First-principles data

| Compound | Case | Functional | Remark | Result |
|---|---|---|---|---|
| SiOCH, modeled as methylated amorphous SiO2 with 2.8 Si-CH3 and 1.4 OH per nm² | ethanol adsorbed, simulation cell cross-section 1.45 nm² | transition-state theory on optB88-vdW//r2SCAN+rVV10 | not checked against measurements; one patch of a glass that a learned potential made; the slab may have a lower form | Arrhenius parameter E_a of molecular desorption at 250 °C 0.75 eV; base-10 logarithm of the rate constant for desorption of the intact molecule in s⁻¹ at 150 °C 7.6; base-10 logarithm of the rate constant for desorption of the intact molecule in s⁻¹ at 250 °C 9.3; base-10 logarithm of the rate constant for desorption of the intact molecule in s⁻¹ at 350 °C 10.4; base-10 logarithm of the rate constant for desorption of the intact molecule in s⁻¹ at 450 °C 11.2 |
| bare (110) face of tungsten | bis(acetylacetonato)dicarbonylruthenium adsorbed, simulation cell cross-section 1.48 nm² | transition-state theory on r2SCAN+rVV10 | crowded by its periodic images; the adsorbed molecule has a nearly broken bond | Arrhenius parameter E_a of molecular desorption at 250 °C 6.14 eV; lg(A/s⁻¹) for desorption of the undissociated molecule, T = 250 °C 22.7; base-10 logarithm of the rate constant for desorption of the intact molecule in s⁻¹ at 150 °C -50.5; base-10 logarithm of the rate constant for desorption of the intact molecule in s⁻¹ at 250 °C -36.5; base-10 logarithm of the rate constant for desorption of the intact molecule in s⁻¹ at 350 °C -27.0; base-10 logarithm of the rate constant for desorption of the intact molecule in s⁻¹ at 450 °C -20.2 |